r²SCAN predicts that Si on the Al site at the coincidence interface between Al$_{3}$Sc(111) and N-terminated TaN(0001) in the WC structure (on the most open Al position, 1 solute per 0.87 nm², 1:4 surface-cell ratio, 0° in-plane rotation, TaN under -1.6% and -1.6% strain) (remark: not checked against measurements; an idealized interface, with no sites tried inside the TaN) has a segregation energy from substitutional solution in the Al$_{3}$Sc bulk (negative when the solute is bound) of -0.12 eV. r²SCAN predicts that W on Al's site next to a vacancy of Al in Al in Fm-3m (in the lowest form on its migration path) (remark: the same calculation in PBEsol missed its lab check) has a lowest eigenvalue of the elastic dipole tensor (positive for lattice expansion) of -5.8 eV, a middle principal value of the elastic dipole tensor P$_{ij}$ (positive = expands the crystal) of -3.6 eV and a maximum eigenvalue of the elastic dipole tensor P$_{ij}$ (positive = expansive) of -3.6 eV. rev-vdW-DF2 gives the H-transfer step from adsorbed CCHCHCHCHCC to the Mo(110) surface, CCHCHCHCHCC* → CCCHCHCHCC* + H* (remark: not checked against measurements) a ΔE of reaction with adsorbates at infinite separation of -0.21 eV. ωB97M(2)//PBE0-D3(BJ) gives the gas-phase reaction IrCp(CO)(OH2) → IrCp(OH2) + CO (remark: not checked against measurements) a bond dissociation energy at 298 K (as an enthalpy) of 285.8 kJ mol⁻¹. r²SCAN predicts that orthorhombic antipolar HfO$_{2}$ (space group No. 61, Pbca) containing ytterbium on 18.8% of its cation sites and charge-balancing oxygen vacancies on 4.69% of its O sites (relaxed lattice parameters and positions (zero stress), one Hf$_{26}$Yb$_{6}$O$_{61}$ SQS, no configurational averaging) (remark: not checked against measurements; the antipolar phase is strongly distorted) has a smallest of the three pseudocubic lattice parameters of 5.078 Å, an intermediate pseudocubic lattice parameter of 5.123 Å and a long-axis lattice parameter of the pseudocubic cell of 5.207 Å. HSE06 on r2SCAN geometries predicts that an O atom (bonded to 2 In, 1 Ga and 1 Zn; 3.37 Å from the defect) at an O vacancy (charge 0; the missing O was bonded to 3 In and 1 Ga; nearest metals Ga at 1.8 Å, In at 2.0 Å, In at 2.4 Å, In at 2.5 Å and Ga at 3.5 Å) in amorphous phase of In-Ga-Zn-O with 2:1:2 cation stoichiometry (remark: such values missed their lab check; a learned potential made the glass) has a C_Q(¹⁷O) of 2.22 MHz. B2GP-PLYP-D3(BJ)//ωB97X-D3(BJ) predicts that BO⁻ formation by electron attachment to gas-phase BOI with loss of a neutral iodine atom (remark: not checked against measurements) has a reaction threshold energy from thermochemistry at 0 K of 1.14 eV. r2SCAN+rVV10 predicts that the reaction C5H7O2* + NH3 → Hacac + NH2* at a full inhibitor layer of acetylacetone (enol) (bound by Hacac → C5H7O2* + ½ H2; 2.5 per nm²) on Ru (0001), bare (1.57 nm² surface unit cell) has a d$_{TS}$(H–C) of the bond formed in the reaction of 1.27 Å, a d$_{TS}$(N–H) of the bond cleaved in the reaction of 1.46 Å, a C-Ru interatomic distance at the TS geometry (min. of 4 bonds broken in the reaction) of 2.10 Å, a longest carbon–ruthenium distance in the transition state among the 4 such bonds broken in the reaction of 3.67 Å, a shorter of the two scissile oxygen–ruthenium bond distances at the transition state of 2.19 Å and an oxygen–ruthenium distance in the transition state for the longer of the two such bonds broken in the reaction of 2.24 Å.